Calculated properties

| formula | symmetry | functional | result |
|---|---|---|---|
| monoclinic TlAg$_{2}$ReBr$_{8}$ | #10 | r²SCAN+rVV10 | in-plane m$_{e}$* 0.68 m_e; electron DOS mass m$_{de}$ 1.6 m_e; N$_{C}$ (300 K) 4.9e+19 cm⁻³; energy difference from the first conduction band to the next with the same spin 0.43 eV; effective mass of holes 0.34 m_e; effective hole mass in the layer plane 0.27 m_e |
| NbAsO4 | P-1 | r²SCAN+rVV10 | in-plane m$_{e}$* 1.8 m_e; electron DOS mass m$_{de}$ 3.8 m_e; N$_{C}$ (300 K) 1.9e+20 cm⁻³; energy separation between the two lowest conduction bands 0.34 eV; effective mass of holes 2.5 m_e; effective hole mass in the layer plane 2.3 m_e |
| BiCu3O2(SeO3)2I | Pmmn | r²SCAN+rVV10 | in-plane m$_{e}$* 1.2 m_e; electron DOS mass m$_{de}$ 1.0 m_e; N$_{C}$ (300 K) 2.5e+19 cm⁻³; energy difference from the first conduction band to the next with the same spin 0.09 eV; spin splitting between the conduction band edges 2.15 eV; effective mass of holes 1.5 m_e |
| AsSeBr | P21/m | r²SCAN+rVV10 | in-plane m$_{e}$* 0.36 m_e; electron DOS mass m$_{de}$ 0.82 m_e; N$_{C}$ (300 K) 1.9e+19 cm⁻³; energy separation between the two lowest conduction bands 0.57 eV; effective mass of holes 1.2 m_e; effective hole mass in the layer plane 1.0 m_e |
| monoclinic C$_{16}$H$_{14}$CuO$_{6}$ | #14 | r²SCAN+rVV10 | in-plane m$_{e}$* 30 m_e; electron DOS mass m$_{de}$ 14 m_e; N$_{C}$ (300 K) 1.3e+21 cm⁻³; energy difference from the first conduction band to the next with the same spin 0.00 eV; spin splitting between the conduction band edges 2.32 eV; effective mass of holes 16 m_e |
| triclinic Zr$_{3}$PoCl$_{7}$ | #1 | r²SCAN+rVV10 | in-plane m$_{e}$* 2.7 m_e; electron DOS mass m$_{de}$ 4.9 m_e; N$_{C}$ (300 K) 2.7e+20 cm⁻³; energy difference from the first conduction band to the next with the same spin 0.12 eV; effective hole mass for density of states calculations 16 m_e; effective density of states in the valence band at 300 K 1.5e+21 cm⁻³ |
| CrUS4 | P2/m | r²SCAN+rVV10 | in-plane m$_{e}$* 4.5 m_e; electron DOS mass m$_{de}$ 5.9 m_e; N$_{C}$ (300 K) 3.6e+20 cm⁻³; energy difference from the first conduction band to the next with the same spin 0.02 eV; spin splitting between the conduction band edges 0.57 eV; effective mass of holes 18 m_e |
| triclinic AuSbS$_{2}$ | #2 | r²SCAN+rVV10 | in-plane m$_{e}$* 0.51 m_e; electron DOS mass m$_{de}$ 0.74 m_e; N$_{C}$ (300 K) 1.6e+19 cm⁻³; energy separation between the two lowest conduction bands 0.83 eV; effective mass of holes 0.77 m_e; effective hole mass in the layer plane 0.55 m_e |
| monoclinic C$_{30}$H$_{32}$Cl$_{2}$Cu$_{2}$N$_{6}$O$_{2}$S$_{2}$ | #12 | r²SCAN+rVV10 | in-plane m$_{e}$* 4.9 m_e; electron DOS mass m$_{de}$ 9.0 m_e; N$_{C}$ (300 K) 6.8e+20 cm⁻³; energy separation between the two lowest conduction bands 0.00 eV; effective mass of holes 15 m_e; effective hole mass in the layer plane 10 m_e |
| monoclinic AlPSe | #12 | r²SCAN+rVV10 | in-plane m$_{e}$* 0.23 m_e; electron DOS mass m$_{de}$ 0.86 m_e; N$_{C}$ (300 K) 2e+19 cm⁻³; energy separation between the two lowest conduction bands 1.22 eV; effective mass of holes 0.96 m_e; effective hole mass in the layer plane 0.75 m_e |
| orthorhombic Lu(OH)$_{2}$Cl | #62 | r²SCAN+rVV10 | in-plane m$_{e}$* 0.98 m_e; electron DOS mass m$_{de}$ 1.0 m_e; N$_{C}$ (300 K) 2.5e+19 cm⁻³; energy separation between the two lowest conduction bands 0.25 eV; effective mass of holes 1.7 m_e; effective hole mass in the layer plane 1.4 m_e |
| triclinic C$_{7}$H$_{14}$ClN$_{10}$O$_{6}$Pr | #2 | r²SCAN+rVV10 | in-plane m$_{e}$* 20 m_e; electron DOS mass m$_{de}$ 11 m_e; N$_{C}$ (300 K) 9e+20 cm⁻³; energy separation between the two lowest conduction bands 0.01 eV; effective mass of holes 22 m_e; effective hole mass in the layer plane 24 m_e |